ordered In0.5Al0.5N(100) surface (space group Pna21), slab thickness = 8.6 Å
functional: DFT (PBE)
CBM depth below vacuum: 4.23 eV

ordered Ta0.4Nb0.6N (space group P-6m2), neutral Ta vacancy (VTa), 40-atom supercell
functional: DFT (PBE)
density of states N(E) averaged over approximately E_F ± 0.4 eV: 0.212 states/eV per atom

TiNbB4 (space group P6/mmm), neutral Ti vacancy (VTi), 24-atom supercell
functional: DFT (PBEsol)
density of states N(E) averaged over approximately E_F ± 0.4 eV: 0.169 states/eV per atom

SnCu, (10-10)-oriented film, ~11 Å thick
functional: r2SCAN+rVV10
calculated bandgap: 0.00 eV

PdAsBr (space group P212121)
functional: PET-MAD-S 1.6 (machine-learned potential)
enthalpy of formation: -0.26 eV atom⁻¹

cuprite (Cu2O), Ni dopant on a Cu site (NiCu), substituted fraction x = 1/16
functional: PBE0
calculated maximum gap around the Fermi energy: 2.465 eV
calculated gap between the highest occupied and lowest unoccupied levels: 2.465 eV
total spin magnetic moment of the cell: 1 Bohr magnetons
max. atomic spin moment m_s: 0.755 Bohr magnetons
measured: undoped Cu2O (Pn-3m): band gap = 2.16 eV

ordered CdS0.5Te0.5(11-20) surface (space group P3m1), slab thickness = 8.7 Å
functional: DFT (PBEsol)
specific surface energy: 0.22 J/m²

GaAl3PAs3(010) surface (space group Cm), slab thickness = 4.0 Å
functional: SCAN
ionization potential: 5.88 eV